DFT results

Br13 Cu2 (P-1) by HSE06 -> magnitude of the largest Cu magnetic moment within atomic spheres 0.30 μ_B
Ca1 Ga3 (P63/mmc) by r²SCAN -> Ca-site V_zz -0.57 ×10²¹ V/m², η of the EFG at Ca 0.00, magnitude of the Ca quadrupole coupling constant 0.559 MHz, maximum calcium nuclear quadrupole resonance (NQR) frequency 0.120 MHz, Ga-site V_zz -1.07 ×10²¹ V/m², η of the EFG at Ga 0.29
Mo1 P2 Ru3 (Pmc21) by r²SCAN -> average QTAIM charge of Mo 0.91 e, average QTAIM charge of Ru -0.06 e, average QTAIM charge of P -0.37 e
C9H5ClCrO3 (P212121) by r²SCAN+rVV10 -> energy above the ground-state hull 403 meV/atom, cohesive energy (E_coh) 5.28 eV per atom, crystal density 1.87 g/cm^3
Li1 Se2 Tb1 (R-3m) by r²SCAN -> valence-band separation E_v1 − E_v2 0.04 eV
Ag3 Bi2 Cs3 (R-3m) by r²SCAN+rVV10 shifted to the HSE06 gap -> calculated absorption onset energy minus bandgap 0.30 eV, photon energy at which the direct absorption coefficient reaches 10 μm⁻¹ 2.10 eV, direct-transition absorption coefficient α(589 nm) 10 per μm, maximum theoretical PV efficiency for a 0.5-micrometer-thick absorber (direct absorption only) 20.1 %
H1 Rh1 S2 (R3m) by r²SCAN+rVV10 -> average QTAIM atomic volume of Rh 14.4 Å^3, average QTAIM atomic volume of H 5.5 Å^3, average QTAIM atomic volume of S 22.2 Å^3
Ag7 Ca2 Zn1 (P-4m2) by r²SCAN -> real part of the relative permittivity at 633 nm -16, ε″(633 nm) 8.7
Nb12 Pt3 Rh1 (Pmmm) by r²SCAN -> total DOS at the Fermi energy calculated with SOC 1.02 per eV per atom, binding energy per atom relative to free atoms (SOC included) 6.49 eV per atom
Au1 Cs1 Li1 Sb1 (R3m) by r²SCAN+rVV10 -> absorptive part of the interband relative permittivity at 0.5 eV 12, absorptive part of the interband relative permittivity at 0.75 eV 7.2, absorptive part of the interband relative permittivity at 1 eV 5.8, absorptive part of the interband relative permittivity at 1.25 eV 5.2, absorptive part of the interband relative permittivity at 1.5 eV 6.8, absorptive part of the interband relative permittivity at 2 eV 8.4
Ag1 Au1 Ni1 (P4/nmm) by r²SCAN -> μ_Ni 0.71 μ_B
Cr2 Ni1 O24 P6 Ti3 (P1) by r²SCAN+U shifted to the HSE06 gap -> index of refraction at 49° to the b-axis for a wavelength of 589 nm 1.65, n (λ = 589 nm, E at 20° to c) 1.89, refractive index n for 589 nm light polarised nearly normal to the b–c plane 1.93